tetragonal Cu₈Ge in I4/mmm, no. 139; vdW-DF3-opt1 (remark: doubtful: it includes the strain energy of another functional's geometry); formation enthalpy 0.00 eV/atom